DFT results

## Sn2Si6C7Ge (space group P3m1, no. 156), V_{C}^{0} defect (site 7 of 7), vs. pure elements, 48 atoms/cell
SevenNet-l3i5 (machine-learned potential) results
E_form: 2.92 eV